{"formula": "Rh₃Ni₂", "sg": "C2/m, no. 12", "xc": "r2SCAN meta-GGA", "density of states within about 0.2 eV of the Fermi level [states/eV per atom]": 1.525}